First-principles data

- a single Co adatom on Ru(0001): r2SCAN+rVV10 distance to the nearest Ru atom (at its lowest site) 2.42 Å, height above the clean surface's outermost atom (at its lowest site) 1.80 Å, Bader charge (at its lowest site) 0.22 e, magnitude of its Hirshfeld spin moment (at its lowest site) 2.22 μB, energy in the hcp hollow less that in the fcc hollow -0.134 eV